First-principles data

With PBEsol on HSE06 geometries, we obtain for F on O's site next to Sc on Hf's site in HfO2 (Pca21) (charge +1, spin 1/2, on the O site with 3 Hf at a mean 2.10 Å, about C1 symmetry, nucleus: Hf with 7 O at 2.09 to 2.21 Å, 2.14 Å from the atom with the most spin) (remark: a lower, rearranged state exists; the electron may be partly the host's own; the isotropic part lacks core polarization) an isotropic hyperfine coupling constant of ¹⁷⁷Hf of -14.5 MHz and a ¹⁷⁷Hf dipolar HFC A_dip (A∥ = A_iso + 2A_dip) of -0.51 MHz.